Computed values

Compound & Space group & Theory & Average volume per atom [Å³/atom] \\
\hline
Sc5AlN6 & Pmmm & DFT-r2SCAN & 11 \\